Computed values

crystal; case; method; remark; ⁹¹Zr Fermi contact term A_iso [MHz]
m-zirconia; La_Zr–V_O, charge +2, spin 1/2, on the O site with 3 Zr at a mean 2.09 Å, about C1 symmetry, nucleus: Zr with 7 O at 2.04 to 2.62 Å, 2.62 Å from the atom with the most spin; DD-PBE0 on HSE06 geometries; "the isotropic part is numerically unsure by about 3 MHz; the isotropic part lacks core polarization"; 2.35